We ran r2SCAN+rVV10 shifted to the HSE06 gap on C22H32N2O5 [P1, #1] and found that its refractive index at long wavelengths is 1.62, its electronic permittivity is 2.62, its refractive index at 589 nm is 1.64, its birefringence at long wavelengths is 0.127, its birefringence at 589 nm is 0.140 and its Abbe number is 43.